Computed values

| Compound | System | Theory | Remark | Onset of the O K-edge absorption (where the cross-section reaches 0.25 Mb) [eV] | Centroid of the O K-edge absorption (over 528 to 548 eV) [eV] | Peak energy of the O K-edge absorption (1st of 2 peaks) [eV] | Peak energy of the O K-edge absorption (2nd of 2 peaks) [eV] |
|---|---|---|---|---|---|---|---|
| glassy InGaZnO4 | O atom (neighbours Ga at 2.03 Å (which has 6 O), In at 2.12 Å (5 O), In at 2.18 Å (6 O), In at 2.50 Å (6 O)), quenched, defect-free, sample ID 4, 1 eV broadening applied, energy calibrant: measured ZnO peak | r2SCAN with a full core hole | such values missed their lab check; a learned potential made the glass | 531.51 | 538.32 | 533.0 | 538.7 |